- Hf1 Ir6 Sn1 (P4/mmm): vdW-DF2 (remark: doubtful: it includes the strain energy of another functional's geometry) formation energy -0.17 eV per atom
- Mn3Pt7 (C2/m), spins ferromagnetic: BEEF-vdW (remark: doubtful: it includes the strain energy of another functional's geometry) formation energy -0.35 eV per atom
- C4 Cr4 Lu1 (I4/m): vdW-DF2 (remark: doubtful: it includes the strain energy of another functional's geometry) formation energy -0.19 eV per atom
- AuInO2 (P63/mmc): optPBE-vdW formation energy -1.14 eV per atom
- Cl6 Li2 Pt1 (Fm3̄m): rSCAN (remark: doubtful: it includes the strain energy of another functional's geometry) formation energy -1.10 eV per atom
- Ca1 Nb1 O6 V1 (P1̄), P1̄ ordered phase, 33% dissimilar pairs: DFT-PBEsol (remark: doubtful: it relaxed to a cell whose proportions differ from the given one's by over 8%) formation energy -2.76 eV per atom
- Ca3 Ga4 Si2 (C2/m): DFT (LDA) (remark: doubtful: it includes the strain energy of another functional's geometry) formation energy -0.56 eV per atom
- Ag2 Mg1 S2 Se1 Si1 Te1 (Cc): DFT-PBEsol formation energy -0.32 eV per atom